First-principles data

With GGA-PBEsol, we obtain for Fe₅Si₇ (space group I4mm, no. 107) a net magnetic moment μ of 0.15 μ_B/atom.
Calculations on Al₅Mn₂Cr (space group I4/mmm, no. 139) with v2-sregTM yield a net magnetic moment μ of 0.78 μ_B/atom.
Calculations on Mn₈CdCaAs₄ (space group P2/m, no. 10) with GGA-PBEsol (remark: doubtful: the cells may be in different spin or electronic states, so their differences needn't come from the stated change) yield a net magnetic moment μ of 0.55 μ_B/atom.
With LDA (VWN), we obtain for In₂Pd₄GdMg (space group R3̄m, no. 166) a net magnetic moment μ of 0.88 μ_B/atom.
Calculations on Ni₂PtMnN (space group P4/mmm, no. 123) (spins parallel) with WC yield a net magnetic moment μ of 0.82 μ_B/atom.
With LDA (VWN), we obtain for USiS (space group P4/nmm, no. 129) (+2.4% biaxial strain in the (001) plane) a net magnetic moment μ of 0.54 μ_B/atom.
With MS0, we obtain for manganese tetraboride (MnB₄) (space group Pnnm, no. 58) (+3% biaxial strain in the (100) plane, other dimensions held) a net magnetic moment μ of 0.13 μ_B/atom.
Calculations on HgNdPO (space group R3̄m, no. 166) with BEEF-vdW yield a net magnetic moment μ of 0.76 μ_B/atom.